r2SCAN on r2SCAN+rVV10 geometries predicts that a surface Cu atom (bonded to 9 Cu, and to S of the adsorbate; 0.1 Å above the adsorbate-free surface's top heavy atom) beside intact adsorbed HexSH on adsorbate-free Cu(111) (adsorbed at a surface density of 0.67 × 10¹⁴ per cm²) has a Cu Bader charge (ground state) of 0.09 e and a net Bader charge of the core-ionized copper atom, core-hole charge included of 0.59 e.